- NiCu3 (I4/mmm), neutral H interstitial, 32-atom cell, Cu-rich: MACE-MPA-0 (machine-learned potential) defect formation energy -0.06 eV
- Al2 As1 In1 P2 (P6₃mc), (101̄0) surface plane, 6.9 Å film: r²SCAN electron affinity 3.84 eV
- Au3 Hf2 Rh1 (P4mm), scandium on the hafnium site (next to 6 Au and 4 Rh), 1 in 8: HISS density of states within about 0.4 eV of the Fermi level 0.299 states/eV per atom
- Rh5Al (Cmmm), Pb substituting for Al, 1 in 6: HSE density of states within about 0.4 eV of the Fermi level 0.729 states/eV per atom
- Nb3 Se8 W1, neutral tungsten-on-niobium antisite (site 3 of 3) in a sheet, 36-atom cell: GFN1-xTB (tight binding) density of states within about 0.4 eV of the Fermi level 0.835 states/eV per atom
- Pt4 Rh1 Ta5 (P4/mmm), (101) surface plane, 11.1 Å film: HSE (remark: doubtful: it includes the strain energy of another functional's geometry) surface energy 3.02 J/m²
- C1 Li1 N1 S1 (Pnma), neutral lithium vacancy, 32-atom cell: B1WC (remark: doubtful) net spin moment of the cell 0.500 μB, largest spin moment on one atom 0.097 μB
- Ac1 Cs1 Te2 (R3̄m), (112̄0) surface plane, 4.8 Å film: GGA-PBEsol electron affinity 2.41 eV